Calculated properties

amorphous InGaZnO4, Ga atom (bonded to 5 O; to 6 O without the defect; 3.40 Å from the defect) at interstitial H (charge +1; as a hydroxyl; nearest metals Zn at 2.2 Å, Zn at 2.4 Å, Zn at 2.7 Å, In at 2.7 Å and In at 2.9 Å)
functional: HSE06 on r2SCAN geometries
remark: such values missed their lab check; a learned potential made the glass; the sign means little, as η is near 1
⁷¹Ga quadrupolar coupling constant C_Q: 16.9 MHz

amorphous Ga2O3, Ga atom (bonded to 5 O; 3.06 Å from the defect) at interstitial H (charge +1; as a hydroxyl; nearest metals Ga at 2.3 Å, Ga at 2.4 Å, Ga at 2.5 Å, Ga at 2.7 Å and Ga at 3.1 Å)
functional: DFT-r2SCAN
remark: such values missed their lab check; a learned potential made the glass
⁷¹Ga quadrupolar coupling constant C_Q: -18.6 MHz
EFG asymmetry parameter η: 0.38

amorphous In-Ga oxide (In:Ga = 1:5), Ga atom (bonded to 4 O; 2.35 Å from the defect) at an O vacancy holding one H (charge +1; as H on metal; the missing O was bonded to 3 Ga; nearest metals Ga at 2.0 Å, Ga at 2.2 Å, Ga at 2.7 Å, Ga at 3.0 Å and Ga at 3.3 Å)
functional: DFT-r2SCAN
remark: such values missed their lab check; a learned potential made the glass; includes a lasting rearrangement of the glass
⁷¹Ga quadrupolar coupling constant C_Q: 20.0 MHz
EFG asymmetry parameter η: 0.50